Computed values

compound & symmetry & method & result \\
\hline
tetragonal Al2 Ni1 Y1 & #123 & r2SCAN & density of states within about 0.4 eV of the Fermi level 0.630 states/eV per atom \\
Sc3Hf2ZrRu6 & Immm & r2SCAN+rVV10 & density of states within about 0.4 eV of the Fermi level 0.479 states/eV per atom; energy of mixing from ScZrRu2 and ScHfRu2 in the Fm-3m structure -0.020 meV/atom \\